When monoclinic Sr5Ge5Si2 (C2/m) is calculated with r2SCAN, the 4d-projected local density of states at the Fermi level per eV per strontium atom is 0.26, the 4s-projected local density of states at the Fermi level per eV per germanium atom is 0.017, the 4p-projected local density of states at the Fermi level per eV per germanium atom is 0.33 and the 3p-projected local density of states at the Fermi level per eV per silicon atom is 0.22.